Computed values

Formula, Functional, Remark, Hole barrier [eV]
interface between a-La0.6Si0.4O1.7 and 4H-SiC, r2SCAN with hybrid band edges, a learned potential made the glass, 1.73